Calculated properties

α-cristobalite SiO2(101) with a single-silanol surface concentration of 4.9 × 10¹⁴ cm⁻², reaction O-SiH2(NHtBu)* + NH2 → O-SiH(NHtBu)* + NH3 (hydrogen abstraction by a radical; following O-H* + SiH2(NHtBu)2 → O-SiH2(NHtBu)* + tBuNH2; the grafted Si is bonded to one O of the surface), cell area 1.63 nm²; RPBE//r2SCAN+rVV10 (remark: not checked against measurements; depends by tenths of an eV on whether the radical is hydrogen-bonded; depends on whether the radical takes a hydrogen bond); activation energy from the adsorbed state: 0.09 eV; transition-state energy relative to the separated reactants: -0.01 eV; reverse activation barrier E_a,r with respect to the adsorbed products: 1.06 eV; overall ΔE‡ including the desorption step (greatest rise from any state to any that follows it): 0.14 eV